Calculated properties

V2SeS (Pmc21) / vdW-DF-C09 (remark: doubtful: it includes the strain energy of another functional's geometry) / excess enthalpy over a mechanical mixture of Pnma VS and Pnma VSe: 41.06 meV/atom